Within r2SCAN+rVV10, Mg at the Mo position (Mg_Mo) in 2H-MoSe2 is found to have a Bader charge of the Mg atom in charge state 0 of 1.67 e, a Bader charge of the Mg atom in charge state -1 of 1.67 e and a Bader charge of the Mg atom in charge state -2 of 1.67 e.

Within r2SCAN, a Mg interstitial (Mg_i) in Al7BN8 (space group Cm, no. 8) (alloy with an ordered atomic arrangement) (remark: the guest may have taken a host atom's site; this charge state isn't settled; may be far off, from a poor partition) is found to have a Bader charge of the Mg atom in charge state -1 of 1.70 e and a Bader charge of the Mg atom in charge state -2 of 1.70 e.